Simulation summary

compound; symmetry; system; functional; remark; result
Ag3O; P-31m; neutral O vacancy, 24-atom cell; r²SCAN; -; D(E) averaged from about 0.4 eV below to about 0.4 eV above E_F 0.134 states/eV per atom
HfSc₂N₂; R3̄m; Y_Sc center, sublattice concentration 1/14; vdW-DF2; -; D(E) averaged from about 0.4 eV below to about 0.4 eV above E_F 0.592 states/eV per atom
β-SnLi; I4₁/amd; V_Sn× center (site 2 of 2), 24-atom supercell; AM05; -; D(E) averaged from about 0.4 eV below to about 0.4 eV above E_F 0.282 states/eV per atom
Cu₄MgCa₂Si₃; C222; -; HISS; -; D(E) averaged from about 0.4 eV below to about 0.4 eV above E_F 0.299 states/eV per atom
WGeSi; P4mm; Ga substituting for Si (next to 1 Ge, 4 Si and 5 W), 1 in 16; r²SCAN; -; D(E) averaged from about 0.4 eV below to about 0.4 eV above E_F 0.185 states/eV per atom
InRh₃Mg₂; Cmmm; -; GGA-PBEsol; -; D(E) averaged from about 0.4 eV below to about 0.4 eV above E_F 0.525 states/eV per atom
Sn4S5Te3; Pm; neutral Sn vacancy (site 2 of 4), 24-atom cell; r²SCAN; -; D(E) averaged from about 0.4 eV below to about 0.4 eV above E_F 0.158 states/eV per atom
SnGe; Cm; V_Ge× center (next to 2 Ge and 2 Sn), 36-atom supercell; HSE; -; D(E) averaged from about 0.4 eV below to about 0.4 eV above E_F 0.192 states/eV per atom
Ga₃Ir₂Sc₃; P31m; Ir_Sc× center, 24-atom supercell; HSE; -; D(E) averaged from about 0.4 eV below to about 0.4 eV above E_F 0.453 states/eV per atom
Ga₃InMg₄Ba₂; P4̄m2; Cd_Mg center (site 2 of 3), sublattice concentration 1/16; HSE12s; -; D(E) averaged from about 0.4 eV below to about 0.4 eV above E_F 0.537 states/eV per atom
Nb2TiVO8; Imm2; S substituting for O (site 1 of 4), 1 in 24; GGA-PBEsol; -; "D(E) averaged from about 0.4 eV below to about 0.4 eV above E_F 0.433 states/eV per atom; spin polarization near E_F 41.26 %; net spin magnetisation per cell 8.539 μB; largest local magnetic moment (spin contribution) 1.569 μB"
AlTi₂N; R3m; V_Ti× center (site 1 of 2), 28-atom supercell; DFT-LDA; -; D(E) averaged from about 0.4 eV below to about 0.4 eV above E_F 0.478 states/eV per atom
Ti₃NSe; Cmcm; S_Se center, sublattice concentration 1/6; GGA-PBEsol; -; D(E) averaged from about 0.4 eV below to about 0.4 eV above E_F 0.621 states/eV per atom
ZrY₂Mg₆; P6/mmm; -; r²SCAN; -; D(E) averaged from about 0.4 eV below to about 0.4 eV above E_F 0.825 states/eV per atom
W3Mo; C2/m; -; r²SCAN; -; D(E) averaged from about 0.4 eV below to about 0.4 eV above E_F 0.470 states/eV per atom
Au₄Co₃Sc₂; Fmmm; -; r²SCAN; -; "D(E) averaged from about 0.4 eV below to about 0.4 eV above E_F 0.567 states/eV per atom; spin polarization near E_F -29.04 %; largest local magnetic moment (spin contribution) 1.784 μB"
In₂PdMg₅; I4/mmm; -; HSE12s; -; D(E) averaged from about 0.4 eV below to about 0.4 eV above E_F 0.374 states/eV per atom
Ta₄CN; C2/m; V_C× center, 36-atom supercell; r²SCAN; -; D(E) averaged from about 0.4 eV below to about 0.4 eV above E_F 0.420 states/eV per atom
La₈Sb₂Te₄SeS; C2/m; -; HSE; -; D(E) averaged from about 0.4 eV below to about 0.4 eV above E_F 0.410 states/eV per atom
Al₃CuY₂; P6₃/mmc; -; GGA-PBEsol; -; "D(E) averaged from about 0.4 eV below to about 0.4 eV above E_F 0.644 states/eV per atom; Hill shear modulus 58.94 GPa; E_Hill 144.0 GPa; elastic stiffness c11 175.0 GPa; elastic stiffness c12 47.54 GPa; elastic stiffness c13 41.96 GPa"
Ag₃Pt; P6̄m2; -; r²SCAN; -; D(E) averaged from about 0.4 eV below to about 0.4 eV above E_F 0.324 states/eV per atom
IrLaCa₂Sr; P4/mmm; Sc_Sr center, dopant: Sc, 16.7%; OFR2; -; D(E) averaged from about 0.4 eV below to about 0.4 eV above E_F 0.801 states/eV per atom
Ni₂CoRuSi₈; I4/mmm; Ru_Si× center (site 1 of 2), 24-atom supercell; HISS; -; D(E) averaged from about 0.4 eV below to about 0.4 eV above E_F 0.198 states/eV per atom
TaZr₃S₈; R3̄m; Bi_Ta center, sublattice concentration 1/4; r2SCAN+rVV10+SOC; -; D(E) averaged from about 0.4 eV below to about 0.4 eV above E_F 0.251 states/eV per atom
TaTi3C4; Pm-3m; Ge substituting for C (next to 2 Ta and 4 Ti), 1 in 16; r²SCAN; -; D(E) averaged from about 0.4 eV below to about 0.4 eV above E_F 0.259 states/eV per atom
Sn5BiSe6; C2/m; In substituting for Sn (site 3 of 3), 1 in 20; optB88-vdW; doubtful: the cells may differ in a second way, such as a distortion that only some of them made, so their differences needn't come from the stated change; D(E) averaged from about 0.4 eV below to about 0.4 eV above E_F 0.285 states/eV per atom
In₂Rh₃Y₃; P6₃/mcm; In_Rh× center, 32-atom supercell; optB88-vdW; -; D(E) averaged from about 0.4 eV below to about 0.4 eV above E_F 0.658 states/eV per atom
Ga₆ZnHf; P4/mmm; Zn_Hf× center, 32-atom supercell; HISS; -; D(E) averaged from about 0.4 eV below to about 0.4 eV above E_F 0.310 states/eV per atom
PtRh₆Mn; Pmmm; Hᵢ× center, 32-atom supercell; r²SCAN; -; "D(E) averaged from about 0.4 eV below to about 0.4 eV above E_F 1.234 states/eV per atom; spin polarization near E_F -0.11 %; net spin magnetisation per cell 0.840 μB; largest local magnetic moment (spin contribution) 3.845 μB"
CuAg₃Ba₄; Pmm2; V_Ba× center (next to 3 Ag and 4 Cu), 32-atom supercell; r2SCAN+SOC; -; D(E) averaged from about 0.4 eV below to about 0.4 eV above E_F 0.708 states/eV per atom
Co₁₆WNb₇; P4̄3m; -; HSE; -; D(E) averaged from about 0.4 eV below to about 0.4 eV above E_F 0.860 states/eV per atom
Bi₂Zn₂Ba; I4/mmm; -; MS-B86bl; -; D(E) averaged from about 0.4 eV below to about 0.4 eV above E_F 0.283 states/eV per atom